{"compound": "gas-phase reaction B(OEt)3 → B(OH)(OEt)2 + C2H4", "method": "PBE0-D3(BJ)", "remark": "not checked against measurements", "one-step activation enthalpy at 298 K [kJ/mol]": 268.1, "activation entropy ΔS‡ at T = 298 K and p = 1 bar for a single step [J/(mol K)]": 14}
{"compound": "ZrCp(NMe2)3 adsorbed on amorphous Al2O3 with 7.2 OH per nm²", "system": "non-dissociative adsorption, θ = 0.45 nm⁻²", "method": "HSE06-D3//r²SCAN+rVV10", "remark": "not checked against measurements; one small patch, and a learned potential made the glass; the surface is metastable, as it has a lower form; at best metastable, as a reacted form is lower in r2SCAN+rVV10; a bond of the surface opens", "Ead (negative values indicate attraction to the surface) [eV]": -1.61}
{"compound": "gaseous AlCl2F", "system": "at 10 Pa with 100 Pa N₂ as the bath gas", "method": "unimolecular rate theory on ωB97M-V//PBE0-D3(BJ)", "remark": "this method missed its lab check on main-group rates", "log10 of an upper bound on the total one-step unimolecular decomposition rate in s⁻¹ at 100 °C": -54.0, "log10 of an upper bound on the total one-step unimolecular decomposition rate in s⁻¹ at 200 °C": -39.9, "log10 of an upper bound on the total one-step unimolecular decomposition rate in s⁻¹ at 300 °C": -30.7, "log10 of an upper bound on the total one-step unimolecular decomposition rate in s⁻¹ at 400 °C": -24.3}
{"compound": "t-HfO₂ (112) slab in vacuum (P42/nmc, 8 cation layers)", "system": "each surface loses 1 O per 36 Å² cell and gains 2 Cl per O lost, hkl referred to a 3.6 × 3.6 × 5.2 Å cell", "method": "one-shot HSE06 on r²SCAN+rVV10 orbitals and geometries", "remark": "not checked against measurements; it may have no barrier to the lower form; only metastable; the k-mesh can miss a band edge", "χ (bulk CBM, two-surface average) [eV]": 3.92}
{"compound": "4H-SiC", "space_group": "P63mc", "system": "Fe on C's site, 4H polytype, quasi-cubic (k) C site, neutral, Fe relaxed off the site, like an interstitial beside a vacancy, 1e20 defects/cm³, averaged over directions", "method": "PBEsol (partly with r²SCAN force constants) + T-matrix and Boltzmann transport", "remark": "the same calculation in r2SCAN missed its lab check; from a small supercell, whose images affect the defect strongly", "kL (T = 300 K, boundary scattering length 20 nm) [W m⁻¹ K⁻¹]": 21.8, "kL (T = 300 K, boundary scattering length 100 nm) [W m⁻¹ K⁻¹]": 41.1, "kL (T = 300 K, boundary scattering length 1000 nm) [W m⁻¹ K⁻¹]": 65.2}
{"compound": "amorphous SiO₂ with a surface OH concentration of 4.1 per nm²", "system": "reaction O-H* + O-Hf(NEt2)3* → (O)2Hf(NEt2)2* + HNEt2 (later ligand exchange; following O-H* + Hf(NEt2)4 → O-Hf(NEt2)3* + HNEt2; the grafted Hf is bonded to one O of the surface), 1.45 nm² slab cell", "method": "RPBE//r²SCAN+rVV10", "remark": "r2SCAN+rVV10 missed its lab check on barriers; may be largely strain; one patch of a glass that a learned potential made", "E_act [eV]": 0.65, "reverse reaction barrier relative to the adsorbed product state [eV]": 0.73, "overall energy barrier including desorption (largest rise from any state to a later one) [eV]": 0.65}
{"compound": "amorphous-phase Y₂Si₂O₇", "system": "reaction Y-O + H2O → Y-OH + H-O of one molecule with one Y-O bond, for one 2.39 Å bond chosen for a low-energy transition state, attacked Y bonded to 8 O, leaving O bonded to 1 Si and 2 Y at 92° and 112° to that bond", "method": "r²SCAN on r²SCAN+rVV10 geometries", "remark": "the same calculation in r2SCAN+rVV10 missed its lab check on reaction energies; a learned potential made the glass; other bonds change too; the search is unsure in glasses with a metal; the molecule falls apart with no barrier", "ΔE_rxn (vs. free molecule + empty glass, negative = favourable) [eV]": -1.12}
{"compound": "Br-loss channel forming AsOBr₂⁻ in DEA to gaseous AsOBr₃", "method": "CCSD(T)//ωB97X-D3(BJ)", "remark": "not checked against measurements", "thermochemical threshold at 0 K [eV]": -2.00}
{"compound": "amorphous InGaZnO4", "system": "O atom (bonded to 1 In and 3 Zn; 3.52 Å from the defect) at an O vacancy holding one H (charge -1; as H on metal; the missing O was bonded to 1 In, 1 Ga and 1 Zn; nearest metals In at 1.6 Å, Ga at 1.7 Å, Zn at 2.5 Å, Zn at 2.7 Å and Ga at 3.7 Å)", "method": "HSE06 on r²SCAN geometries", "remark": "such values missed their lab check; a learned potential made the glass; metals trap two of the electrons, and in HSE06 such forms are almost never as stable as charge +1", "NQCC C_Q for ¹⁷O [MHz]": 1.54}
{"compound": "a-In-Ga-O (cation ratio In:Ga = 1:5)", "system": "O atom (bonded to 3 Ga at 1.82 to 2.01 Å), pristine structure from quench run 2", "method": "LAK on r²SCAN geometries", "remark": "such values missed their lab check; a learned potential made the glass; the sign means little, as η is near 1", "NQCC C_Q for ¹⁷O [MHz]": -4.09}
{"compound": "Mo(110), with half a layer of O in threefold hollows (2×1)", "system": "F atom (bonded to 2 Mo of the surface; one of 2 alike) of reacted SF6 (split into F3S (on O) and 3 × F (on Mo)), coverage 0.89 per nm²", "method": "r²SCAN ΔSCF on r²SCAN+rVV10 geometries", "remark": "its lab check passed, but had no case like this; other products may be lower", "binding energy Eb of the fluorine 1s level with respect to the Fermi energy after calibration to one experimental line [eV]": 683.97}
{"compound": "amorphous Si3N4 with 4.3 NH2 and 4.3 NH per nm², carrying the product of N-H* + RuCp2 → N-Ru(C5H5)* + CpH", "system": "H2 adsorbed, lateral cell area: 1.16 nm²", "method": "rev-vdW-DF2//r²SCAN+rVV10", "remark": "not checked against measurements; one patch of a glass that a learned potential made; the reference surface relaxed to a lower form; the slab has a lower form", "molecular adsorption energy (negative if bound) [eV]": -0.08}
{"compound": "hafnium zirconate", "space_group": "Pc, monoclinic", "system": "nitrogen interstitial, polar orthorhombic phase, Hf and Zr in alternate (001) planes, charge 0, spin 1/2, about C1 symmetry, nucleus: O with 2 Hf at 2.06 to 2.16 Å and 1 Zr at 2.11 Å, 2.59 Å from the atom with the most spin", "method": "r²SCAN on HSE06 geometries", "remark": "in a test radical the isotropic part was over 25% off the all-electron value", "isotropic hyperfine parameter a for ¹⁷O [MHz]": -16.6, "¹⁷O anisotropic HFCC A_aniso (A∥ = A_iso + 2A_aniso) [MHz]": -5.30}
{"compound": "TiO₂ crystallized in the anatase phase", "system": "(001)-oriented film strained by 50% of its lattice mismatch with CaRuO₃, I41/amd phase", "method": "r²SCAN+rVV10", "remark": "not checked against measurements", "mean bond distance around Ti [Å]": 1.949, "shortest Ti bond length [Å]": 1.937, "CN_eff(Ti)": 6, "maximum displacement d_max of Ti from its ideal site [Å]": 0.00, "maximum displacement d_max of O from its ideal site [Å]": 0.01}
{"compound": "bare (0001) face of ruthenium", "system": "reaction Hf(OtBu)4 → C16H35HfO4* + H* (by C-H scission; Hf(OtBu)4 = tetrakis(tert-butoxo)hafnium), lateral cell area: 1.57 nm²", "method": "rev-vdW-DF2//r²SCAN+rVV10", "remark": "r2SCAN+rVV10 missed its lab check on barriers", "Ea from the adsorbed state [eV]": 0.55, "ΔETS (vs. separated reactants) [eV]": -1.55}
{"compound": "clean Cu₂O(111) surface", "system": "ordered monolayer of the phosphonic acid C10H6F17O3P (R-PO(OH)2 → RPO3H* + H*, R = 1H,1H,2H,2H-perfluorodecyl, H* on a surface anion)", "method": "r²SCAN+rVV10 on rev-vdW-DF2 geometries", "remark": "not checked against measurements; a non-stoichiometric surface may be more stable; a small difference, which magnifies errors; at one density or more, a proton has passed between the heads, so the equation gives their average form; at one density or more, includes a rearrangement of the surface; at one density or more, protons moved, so the layer isn't quite the equation's product", "grafting energy per additional molecule between grafting densities of 1.61 and 2.15 nm⁻² (negative = favourable) [eV]": -3.8}
{"compound": "dissociation of adsorbed CH₃NH₂ to adsorbed CH₂NH₂ and H on Sc/Si-terminated ScSi(010) (unit cell with c < a < b)", "method": "r²SCAN+rVV10//rev-vdW-DF2", "remark": "the same calculation in rev-vdW-DF2 missed its lab check; the program warned about an electronic state", "forward barrier Ea,fwd, referenced to the adsorbed reactant [eV]": 1.25}
{"compound": "normal In-O bond near the interface of amorphous Al₂O₃ on bixbyite In₂O₃(001)", "system": "0.6 Å into the bixbyite In2O3 from interface 2, total charge 0, reaction: In-O + H2 → In-H + H-O", "method": "HSE06", "remark": "one path at one site in one model; not checked against measurements", "energy barrier from the initial state to the transition state [eV]": 1.31, "barrier height for the reverse reaction [eV]": 0.08, "energy of reaction (final minus initial state) [eV]": 1.23}
{"compound": "hydroxylated monoclinic ZrO2(-111), with 4.5 bridging OH per nm²", "system": "reaction [C4H10O3P]H* + MoCl5 → [C4H10O3P]MoCl4* + HCl at a full inhibitor layer of butylphosphonic acid (bound by BuPO3H2 + OH* → PC4H10O3* + H2O; 4.5 per nm²), less one molecule per cell,, 1.33 nm² cell", "method": "optB88-vdW//r²SCAN+rVV10", "remark": "not checked against measurements; an unconfirmed saddle; the reference layer relaxed to a lower form", "ΔETS (vs. separated reactants) [eV]": -0.01, "Ea from the adsorbed state [eV]": 0.90}
{"compound": "a-In-Zn-O (cation ratio In:Zn = 1:1)", "system": "O atom (bonded to 2 In and 1 Zn; to 2 In and 2 Zn without the defect; 3.39 Å from the defect) at an O vacancy holding one H (charge -1; as H on metal; the missing O was bonded to 2 In and 1 Zn; nearest metals In at 1.9 Å, Zn at 2.1 Å, In at 2.2 Å, In at 3.2 Å and Zn at 3.6 Å)", "method": "r2SCAN", "remark": "such values missed their lab check; a learned potential made the glass; the structure isn't a minimum in HSE06; it may ionize in a larger cell; metals trap two of the electrons, and in HSE06 such forms are almost never as stable as charge +1", "NQCC C_Q for ¹⁷O [MHz]": -1.90, "asymmetry parameter of the nuclear quadrupole interaction": 0.80}
{"compound": "gas-phase reaction Ru(tmm)(CO)2 + Si(OH)3(Si(OH)3) → Ru(Si(OH)3)2(tmm)(CO)2", "system": "second reactant: a molecular model of an oxygen vacancy, which is an Si-Si bond; surface modeled: silica; tmm: trimethylenemethane", "method": "transition-state theory with Eckart tunneling on PBE0-D3(BJ)//ωB97X-D3(BJ)", "remark": "not checked against measurements; overstated, as the saddle lies below the reactants", "log₁₀ of the second-order rate constant (cm³ molecule⁻¹ s⁻¹) in the infinite-pressure limit at 100 °C": -13.5, "log₁₀ of the second-order rate constant (cm³ molecule⁻¹ s⁻¹) in the infinite-pressure limit at 200 °C": -14.2, "log₁₀ of the second-order rate constant (cm³ molecule⁻¹ s⁻¹) in the infinite-pressure limit at 300 °C": -14.7, "log₁₀ of the second-order rate constant (cm³ molecule⁻¹ s⁻¹) in the infinite-pressure limit at 400 °C": -15.0}
{"compound": "distorted cubic TaN(100) without adsorbates", "system": "surface N atom (bonded to Ta, and to C of the adsorbate; 1.6 Å above the adsorbate-free surface's top heavy atom) beside reacted CO (turned into CNO (with N from the slab, on Ta)), adsorbed at an areal density of 0.65/nm²", "method": "r²SCAN+rVV10", "remark": "the thin slab distorts; the surface is metastable, as it has a lower form; includes a rearrangement of the slab; other products may be lower", "N–Ta bond length [Å]": 2.21, "d(N–C_ads) [Å]": 1.19}
{"compound": "gas-phase reaction Al(CH3)F2 → AlF2 + CH3", "method": "ωB97M(2)//PBE0-D3(BJ)", "remark": "not checked against measurements", "ΔrH(298 K) [kJ/mol]": 355.4}
{"compound": "B3 aluminium arsenide", "system": "arsenic-site tin, charge state -1, free-carrier scattering neglected, defect concentration 1 × 10²⁰ cm⁻³", "method": "HSE06 (partly with r²SCAN force constants) + T-matrix and Boltzmann transport", "remark": "the same calculation in r2SCAN missed its lab check on dopants that give free carriers; the defect's scattering is probably a little low", "κ_lat at 300 K with the defect modeled as a pure force-constant perturbation [W m⁻¹ K⁻¹]": 61.6}